Computed values

| Compound | Space group | Functional | Result |
|---|---|---|---|
| Pb3Sn2S4Se | Cm | DFT (PBE) | a-axis length 7.318 Å; lattice parameter b 4.225 Å; cell parameter along the c axis 17.49 Å |
| LiGaSe2 | R3m | DFT (PBE) | a-axis length 4.055 Å; cell parameter along the c axis 20.38 Å |